First-principles data

4H-SiC (P6_3mc), complex formed by Ti on the Si site and Si on the C site, 4H polytype, charge +1, spin 1/2, on the quasi-cubic site of C and the quasi-cubic site of Si, about C3v symmetry, nucleus: Si with 4 C at 1.84 to 1.98 Å and 1 Ti at 2.57 Å, 4.62 Å from the atom with the most spin, mean of 3 alike by r2SCAN on HSE06 geometries => integrated spin magnetization in the atom's Voronoi volume 0.015 electrons
monoclinic HfO2 (P2_1/c), complex formed by Sn on the Hf site and Nb on the Hf site, charge 0, spin 1/2, about C1 symmetry, nucleus: Sn with 7 O at 2.03 to 2.36 Å, part of the defect, 3.4 Å from the atom with the most spin by DD-PBE0 on HSE06 geometries => integrated spin magnetization in the atom's Voronoi volume 0.020 electrons